Calculated properties

SOGGA11 predicts that WSe$_3$ (Pm-3m) (remark: doubtful) has a lowest optical-branch frequency at the BZ center (negative for an imaginary mode) of -36.31 cm⁻¹.
MACE-MPA-0 (machine-learned potential) gives Ag2HgGeTeS3 (Cm) a formation energy of -0.19 eV per atom.
GGA-PBEsol predicts that MgZr$_3$C (Pm-3m) has a ρ(300 K) of 32.0 μΩ cm.
DFT-LDA predicts that AgNi2VS4 (P-42m) (+2.4% uniaxial strain along [110], other dimensions held) has a calculated band gap of 0.00 eV.
GGA-PBEsol predicts that CaLuLiS$_3$ (C2/m) has a formation energy of -1.96 eV per atom.
AM05 gives SrAl2Te2Se2 (Pnc2) a volume of 29.7 A^3/atom.
DD-RSH-CAM predicts that Al2Si2O7 (C2/m) has a calculated band gap of 9.73 eV.
MACE-MPA-0+D3(BJ) (machine-learned potential) gives YSeI (Pmmn) ((001) in-plane biaxial strain of -2%) a lowest optical-branch frequency at the BZ center (negative for an imaginary mode) of 40.51 cm⁻¹.